First-principles data

We ran MACE-MPA-0 (machine-learned potential) on Al3 In2 P5 [Imm2, #44] and found that its E$_f$ is -0.45 eV atom⁻¹.
When MoPI [P63mc] is calculated with r²SCAN (remark: doubtful: it includes the strain energy of another functional's geometry), the E$_f$ is -0.02 eV atom⁻¹.
We ran GGA-PBEsol on Ge4 Mo2 Si2 W1 [C2/m, #12] and found that its E$_f$ is -0.28 eV atom⁻¹.
We ran LDA on Ga6 N5 P1 [Cm, #8] (remark: doubtful: it includes the strain energy of another functional's geometry) and found that its E$_f$ is -0.60 eV atom⁻¹.
When Cs3 H4 Rb1 [Pm-3m, #221] is calculated with GGA-PBEsol, the E$_f$ is -0.19 eV atom⁻¹.
When Mo1 O6 W1 [Pmc2$_1$, #26] is calculated with rev-vdW-DF2, the E$_f$ is -2.15 eV atom⁻¹.
We ran r2SCAN+rVV10 on Al3 N6 Sc1 Y2 [C2/m, #12] and found that its E$_f$ is -1.60 eV atom⁻¹.
When Cd1 Hg1 Mg4 S8 Zn2 [Cm, #8] is calculated with GGA-PBEsol, the E$_f$ is -1.00 eV atom⁻¹.
When a two-dimensional (2D) nanosheet of Bi1 Sb3 Se2 Te4 [Pm, #6] (1-layer) is calculated with SevenNet-l3i5+D3(BJ) (machine-learned potential), the E$_f$ is -0.13 eV atom⁻¹.
We ran PET-MAD-S 1.6 (machine-learned potential) on Cd1 Te4 Zn3 [P-43m, #215] and found that its E$_f$ is -0.58 eV atom⁻¹.
When a sheet of Bi4Sb2Te9 [C2/m] (1 layer) is calculated with rVV10, the E$_f$ is -0.10 eV atom⁻¹.
We ran LDA on Fe3WCo2Ni2 [Cmm2] and found that its E$_f$ is -0.02 eV atom⁻¹.